First-principles data

| compound | space group | functional | result |
|---|---|---|---|
| BiHfSe | P3m1 | r2SCAN+rVV10 | interband ε2 (3 eV) 8.7; interband ε2 (5 eV) 6.3 |
| KTiSnCl6 | C2/c | r2SCAN+U+rVV10 | hole mass (along a) 1.4 m_e; hole mass (along b) 12 m_e |